Simulation summary

Formula	System	Theory	Remark	Reaction energy from total electronic energies [eV]	Reaction Gibbs energy at 200 °C with all gaseous species at partial pressures of 1 bar [eV]	Reaction Gibbs energy at 300 °C with all gaseous species at partial pressures of 1 bar [eV]	Reaction Gibbs energy at 400 °C with all gaseous species at partial pressures of 1 bar [eV]
the reaction 2 IrSi(s) + SiH2I2(g) → 1/2 Ir4Si5(s) + 1/2 SiI4(g) + H2(g)	-	optB88-vdW//rev-vdW-DF2	not checked against measurements	-0.31	-0.43	-0.45	-0.48
reaction Ti(N(CH3)2)4(g) + 3 Al(CH3)3(g) → Al3Ti(s) + 4 CH3NCH2(g) + 5/2 C2H6(g) + 4 CH4(g)	-	optB88-vdW//rev-vdW-DF2	this method missed its lab check, putting depositions too far uphill	1.44	-1.95	-2.63	-3.28
reaction Rh(C2H4)2(acac)(g) + 5/2 H2(g) → Rh(s) + 2 C2H4(g) + 2 CO(g) + 3 CH4(g)	acac: acetylacetonate	RPBE//rev-vdW-DF2	this method missed its lab check, putting depositions too far uphill	-0.98	-3.73	-4.30	-4.86
the reaction 86 TiAl(s) + [Al(N(CH3)2)3]2(g) → 44 TiAl2(s) + 6 Ti2N(s) + 18 TiH2(s) + 12 TiC(s)	-	r²SCAN+rVV10//rev-vdW-DF2	this method missed its lab check, putting depositions too far uphill	-57.40	-55.75	-54.76	-53.85
reaction Ir(acac)3(g) + 9/2 CH3CH2OH(g) → Ir(s) + 21/2 CH3CHO(g) + 3/2 C2H4(g)	acac: acetylacetonate	optB88-vdW//rev-vdW-DF2	this method missed its lab check, putting depositions too far uphill	5.50	-1.10	-2.27	-3.44
reaction 11/4 IrSi(s) + IrF6(g) → 5/4 Ir3Si(s) + 3/2 SiF4(g)	-	RPBE//rev-vdW-DF2	this method missed its lab check, putting depositions too far uphill	-11.08	-11.34	-11.39	-11.45
reaction Ru(acac)2(CO)2(g) + 2 SiH4(g) → Ru(s) + 2 SiH3OC(CH3)(CHC(CH3)(O))(g) + 1/4 Hacac(g) + 3/4 CO2(g)	Hacac: acetylacetone (enol), acac: acetylacetonate	RPBE//rev-vdW-DF2	this method missed its lab check, putting depositions too far uphill	-1.00	-0.93	-0.95	-0.98
reaction 4 Ir(C2H4)2Cp(g) + 7 SiH2Cl2(g) → Ir4Si5(s) + 4 CpH(g) + 2 SiCl2(g) + 8 C2H4(g) + 10 HCl(g)	-	optB88-vdW//rev-vdW-DF2	this method missed its lab check, putting depositions too far uphill	4.22	-5.16	-7.00	-8.83